Computed values

Calculations on the Cl-Cl pair (ClO–ClO) in α-aluminum oxide [R-3c, rhombohedral] (charge +1, spin 1/2, about C1 symmetry, nucleus: O with 4 Al at 1.87 to 1.97 Å, 2.61 Å from the atom with the most spin) with PBEsol on HSE06 geometries (remark: this charge is never the stable one) yield a ¹⁷O A_iso of -120 MHz, an anisotropic ¹⁷O hyperfine coupling constant b (A∥ = a + 2b) of -10.7 MHz, a quadrupolar coupling constant χ of oxygen-17 of 1.85 MHz and an atomic spin population (Voronoi partitioning) of 0.091 electrons.
Calculations on a Ca atom occupying a Zr lattice site (CaZr) in monoclinic zirconium dioxide [P21/c, monoclinic] (charge -1, spin 1/2, about C1 symmetry, nucleus: O with 3 Zr at 2.05 to 2.22 Å, 2.68 Å from the atom with the most spin) with hybrid DFT (HSE06) (remark: this charge is never the stable one) yield a ¹⁷O A_iso of -11.9 MHz, an anisotropic ¹⁷O hyperfine coupling constant b (A∥ = a + 2b) of -9.87 MHz, a quadrupolar coupling constant χ of oxygen-17 of -1.49 MHz, an electric field gradient asymmetry parameter of 0.78, an atomic spin population (Voronoi partitioning) of 0.056 electrons and a l = 0 projected spin population in the atom's PAW sphere of 0.002 electrons.
With PBEsol on HSE06 geometries, we obtain for Mg on Hf's site next to a vacancy of O in HfO2 [Pca21] (charge +1, spin 1/2, on the O site with 3 Hf at a mean 2.10 Å, about C1 symmetry, nucleus: O with 4 Hf at 2.14 to 2.21 Å, 2.69 Å from the atom with the most spin) (remark: this charge is never the stable one; the electron may be partly the host's own) a ¹⁷O A_iso of -0.88 MHz, an anisotropic ¹⁷O hyperfine coupling constant b (A∥ = a + 2b) of -4.64 MHz, a quadrupolar coupling constant χ of oxygen-17 of -1.72 MHz and an atomic spin population (Voronoi partitioning) of 0.026 electrons.
Calculations on the Ga-W pair (GaHf–WHf) in HZO (HfZrO4) [Pc, monoclinic] (polar orthorhombic phase, Hf and Zr in alternate (001) planes, charge -1, spin 1, about C1 symmetry, nucleus: O with 1 W at 1.99 Å and 2 Zr at 2.03 to 2.14 Å, 1.99 Å from the atom with the most spin) with DD-PBE0 on HSE06 geometries yield a ¹⁷O A_iso of 1.42 MHz, an anisotropic ¹⁷O hyperfine coupling constant b (A∥ = a + 2b) of 2.69 MHz, a quadrupolar coupling constant χ of oxygen-17 of -2.45 MHz and an atomic spin population (Voronoi partitioning) of 0.070 electrons.
Calculations on the Zn-vacancy pair (ZnGa–VO) in β-gallium(III) oxide (charge 0, spin 1/2, on the O site with 3 Ga at a mean 1.91 Å and the Ga site with 6 O at a mean 2.00 Å, about C1 symmetry, nucleus: O with 3 Ga at 1.84 to 1.95 Å, 1.85 Å from the atom with the most spin) with hybrid DFT (HSE06) (remark: this charge is never the stable one) yield a ¹⁷O A_iso of -51.5 MHz, an anisotropic ¹⁷O hyperfine coupling constant b (A∥ = a + 2b) of -10.4 MHz, a quadrupolar coupling constant χ of oxygen-17 of 6.71 MHz, an electric field gradient asymmetry parameter of 0.13, an atomic spin population (Voronoi partitioning) of 0.064 electrons and a l = 0 projected spin population in the atom's PAW sphere of 0.006 electrons.